monoclinic ordered Ge₀.₅Si₀.₅O₂ (space group Cc); LDA (remark: doubtful: it includes the strain energy of another functional's geometry); energy relative to the Cm order with 75% unlike pairs -4.723 meV/atom
orthorhombic TaNbCN (space group Pmm2); PW91 (remark: doubtful: it includes the strain energy of another functional's geometry); energy relative to the Cm order with 75% unlike pairs -0.807 meV/atom